Calculated properties

D022-type trinickel aluminide by GGA-PBEsol → formation enthalpy -0.42 eV/atom; vs measured: Ni3Al (α', Pm-3m): formation enthalpy = -150.8 kJ/mol
Cd4Cu2S5O (C2/m, monoclinic) by MACE-MPA-0 (machine-learned potential) → volume 18.5 Å³/atom
LuAsO3 (R3m, rhombohedral) by HSE06 hybrid DFT → volume 16.7 Å³/atom
intermetallic Y2CrRu2 (Immm, orthorhombic) by GGA-PBEsol → volume 18.8 Å³/atom
intermetallic Ag5Al3 (P3m1, trigonal) by PET-OMat-S (machine-learned potential) → formation enthalpy -0.03 eV/atom
Ga3PAsSb (P3m1, trigonal), -2% uniaxial strain along [0001] by PET-MAD-S 1.6 (machine-learned potential) → volume 23.6 Å³/atom
IrRu (P-3m1) by GGA-PBEsol → elastic tensor component C33 699.8 GPa, elastic tensor component C44 121.5 GPa, isotropic Poisson ratio (VRH) 0.295, longitudinal wave speed c_L in a polycrystal 5.816 km/s, transverse wave speed c_T in a polycrystalline solid 3.136 km/s, elastic-constant Debye temperature T_D 435.4 K
CsMg4SbAs2 (P4/mmm, tetragonal) by MACE-MPA-0+D3(BJ) (machine-learned potential) → lowest zone-centre optic mode frequency (negative when imaginary) 38.79 cm⁻¹
SmLa2O4Cl (P4/mmm, tetragonal) by HSE06 hybrid DFT → density of states within about 0.2 eV of the Fermi energy 0.343 states/eV per atom, near-E_F spin polarization 100 %, maximum local spin moment 4.987 Bohr magnetons
intermetallic Ti4CuAl (P4/mmm, tetragonal), -1.5% biaxial strain in the (110) plane by MACE-MPA-0 (machine-learned potential) → volume 15.9 Å³/atom
CaAuIn3 (I4mm) by HSE06 hybrid DFT → volume 25.4 Å³/atom
Mg4La4BiSb3O2 (Amm2, orthorhombic) by r2SCAN meta-GGA → density of states within about 0.4 eV of the Fermi energy 0.438 states/eV per atom, isotropic shear modulus μ (Hill approximation) 41.47 GPa, aggregate Young's modulus Y (VRH) 103.9 GPa, isotropic Poisson ratio (VRH) 0.253, longitudinal wave speed c_L in a polycrystal 4.463 km/s, transverse wave speed c_T in a polycrystalline solid 2.567 km/s
CaZrPI (R3m, rhombohedral) by MS0 → mean Fermi velocity ⟨v_F⟩ 1.674 10⁵ m/s
intermetallic MoRu6Co (Cmm2, orthorhombic), +1.6% uniaxial strain along [010] by GGA-PBEsol → volume 13.3 Å³/atom
intermetallic Ti2FeCo (P4/mmm, tetragonal), on the lattice of Ti2FeIr by DFT-LDA → net spin moment 0.13 μB per atom
carbon dioxide (Pa-3, cubic) by HSE06+D3 (remark: doubtful) → directional harmonic mean hole mass ⟨1/m_h*⟩⁻¹ 5.045 m_e
InGaAlSe3 (Cm) by rev-vdW-DF2 → directional harmonic mean hole mass ⟨1/m_h*⟩⁻¹ 0.769 m_e
Cs2CrClBr5 (I4mm), -2.4% biaxial strain in the (001) plane by HSE06 hybrid DFT → net spin moment 0.22 μB per atom
MgScIr4 (F-43m) by GGA-PBEsol → density of states within about 0.2 eV of the Fermi energy 0.899 states/eV per atom, isotropic shear modulus μ (Hill approximation) 90.41 GPa, aggregate Young's modulus Y (VRH) 239.3 GPa, elastic tensor component C11 308.6 GPa, elastic tensor component C12 184.7 GPa, elastic tensor component C44 116.5 GPa
C22H32S4 (P-1, triclinic) by SCC-DFTB+LJ (tight binding) → calculated smallest direct gap 1.720 eV
intermetallic TiMoCo6 (Fm-3m, cubic) by DFT-LDA → density of states within about 0.2 eV of the Fermi energy 0.956 states/eV per atom
2H-MoTe2 (P63/mmc), -0.75% biaxial strain in the (11-20) plane by r2SCAN+rVV10 → a-axis length 3.525 angstrom, cell length c 14.07 angstrom, density 7.662 g/cc, mean distance to the closest neighbouring atom 2.714 angstrom, min. Mo–1NN distance 2.714 angstrom, largest Mo–ligand distance in the first coordination shell 2.720 angstrom; vs measured: unstrained MoTe2 (2H, P63/mmc): a = 3.517 Å; unstrained MoTe2 (P63/mmc): density = 7780 kg/m³
Cd2Hg2Se3Te (P3m1, trigonal) by Stillinger-Weber (force field) → lowest zone-centre optic mode frequency (negative when imaginary) 34.93 cm⁻¹
intermetallic TiCo4Cu (F-43m, cubic) by PBEsol+SOC (remark: doubtful) → net spin moment 0.62 μB per atom